Computed values

Within DFT (LDA), AgAuTlBiCl$_6$ (No. 146) (remark: doubtful: it includes the strain energy of another functional's geometry) is found to have an energy of mixing from Ag2TlBiCl6 and Au2TlBiCl6 in the R3 structure of -19.95 meV/atom.